Simulation summary

1. P4O7 in P21/c: r2SCAN with spin–orbit coupling spin splitting of the valence band 0.00 meV, k-linear spin-splitting coefficient of the valence band 0.00 eV Å, conduction-band spin splitting 0.00 meV, spin-splitting coefficient αCB 0.00 eV Å
2. K3VMo3O13·2H2O in C2/m: r2SCAN with spin–orbit coupling spin splitting of the valence band 0.00 meV, k-linear spin-splitting coefficient of the valence band 0.00 eV Å, conduction-band spin splitting 0.00 meV, spin-splitting coefficient αCB 0.00 eV Å
3. AgCsSe4 in P2_12_12_1: r2SCAN with spin–orbit coupling spin splitting of the valence band 13 meV, conduction-band spin splitting 3 meV
4. C10H12O3 in P2_1: r2SCAN with spin–orbit coupling spin splitting of the valence band 0.00 meV, conduction-band spin splitting 0.00 meV
5. HfPtLi4O6 in C2: r2SCAN with spin–orbit coupling spin splitting of the valence band 46 meV, conduction-band spin splitting 18 meV
6. TiAg2Rb2Se4 in C222: r2SCAN with spin–orbit coupling spin splitting of the valence band 16 meV, conduction-band spin splitting 0.00 meV, spin-splitting coefficient αCB 0.06 eV Å
7. C5H4ClNO3S in P2_1/c: r2SCAN with spin–orbit coupling spin splitting of the valence band 0.00 meV, k-linear spin-splitting coefficient of the valence band 0.00 eV Å, conduction-band spin splitting 0.00 meV, spin-splitting coefficient αCB 0.00 eV Å
8. Na4PbGe2Se6 in C2: r2SCAN with spin–orbit coupling spin splitting of the valence band 29 meV, conduction-band spin splitting 190 meV